First-principles data

| crystal | symmetry | case | method | DOS near E$_F$ (about ±0.4 eV) [states/eV per atom] |
|---|---|---|---|---|
| C15 Al$_2$Ca | #227 | neutral aluminum on the calcium site (Al$_{\mathrm{Ca}}$), simulation box of 24 atoms | revTPSS | 0.504 |